We ran PBEsol on HSE06 geometries on substitutional Ag on the Si site in 4H-SiC (P6_3mc) (4H polytype, charge 0, spin 3/2, on the hexagonal site of Si, about C3v symmetry, nucleus: C with 4 Si at 1.88 Å, 4.77 Å from the atom with the most spin, mean of 6 alike) and found that its isotropic ¹³C hyperfine coupling a is 3.70 MHz, its axial ¹³C hyperfine coupling b (A∥ = a + 2b) is 1.28 MHz and its net spin on the atom (in its Voronoi cell) is 0.036 electrons.
We ran DD-PBE0 on HSE06 geometries on a pair made of a Be substitutional and a Sn substitutional in cubic diamond (C) (charge -1, spin 1/2, about C3v symmetry, nucleus: C with 4 C at 1.54 Å, 3.95 Å from the atom with the most spin) and found that its isotropic ¹³C hyperfine coupling a is 13.8 MHz, its axial ¹³C hyperfine coupling b (A∥ = a + 2b) is 0.20 MHz and its net spin on the atom (in its Voronoi cell) is 0.003 electrons.
When a pair made of substitutional C on the Si site and substitutional Hf on the Si site in beta-Si3N4 (charge +1, spin 1/2, about C1 symmetry, nucleus: C with 3 N at 1.34 to 1.39 Å, part of the defect, 2.67 Å from the atom with the most spin) is calculated with PBEsol on HSE06 geometries, the isotropic ¹³C hyperfine coupling a is 0.11 MHz, the axial ¹³C hyperfine coupling b (A∥ = a + 2b) is 0.71 MHz and the net spin on the atom (in its Voronoi cell) is 0.000 electrons.